DFT results

Calculations on SiHCl2 on Si-terminated tetragonal WSi2(112) in the presence of preadsorbed chlorine (8.0 × 10¹⁴ atoms/cm²) (1.24 nm² cell) with rev-vdW-DF2 (remark: the surface itself rearranges; the layer rearranges into a lower form than its reference; the layer has a lower arrangement that the search missed; may include a further rebuilding of the surface) yield a shortest adsorbate-surface Si-Si bond length of 2.42 angstrom, a longest Cl–Si bond in the adsorbed species of 2.08 angstrom and an adsorbate Si–H bond length of 1.48 angstrom.

With rev-vdW-DF2, we obtain for SiHCl2 adsorbed on Si-terminated NbSi2(10-12) precovered with 16.3 F per nm² (1.53 nm² cell) (remark: the surface itself rearranges; the layer rearranges into a higher form than its reference, and a lower one may exist; an adsorbed state may be short-lived; the layer has a lower arrangement that the search missed; may include a further rebuilding of the surface) a shortest adsorbate-surface Si-Si bond length of 2.40 angstrom, an adsorbate Cl–Si bond length of 2.05 angstrom and an adsorbate Si–H bond length of 1.48 angstrom.

Calculations on SiClCH3 adsorbed on tetragonal MoSi2(110) with mixed Mo/Si termination with rev-vdW-DF2 yield a shortest adsorbate-surface Si-Si bond length of 2.28 angstrom, a shortest Si-Mo distance (adsorbate Si, surface Mo) of 2.87 angstrom, a shortest Cl-Mo distance (adsorbate Cl, surface Mo) of 2.60 angstrom, an adsorbate C–H bond length of 1.10 angstrom, an adsorbate C–Si bond length of 1.88 angstrom and an adsorbate Si–Cl bond length of 2.32 angstrom.